Simulation summary

m-hafnium oxide, Si_Hf–Ti_Hf complex, charge +1, spin 1/2, about C1 symmetry, nucleus: Hf with 7 O at 2.01 to 2.35 Å, 2.35 Å from the atom with the most spin; hybrid DFT (HSE06) (remark: a lower, rearranged state exists; the isotropic part lacks core polarization); hafnium-177 hyperfine interaction tensor eigenvalue closest to zero -20.9 MHz; principal component of A(¹⁷⁷Hf) with the second-largest magnitude -21.5 MHz; principal component of A(¹⁷⁷Hf) with the largest absolute value -24.2 MHz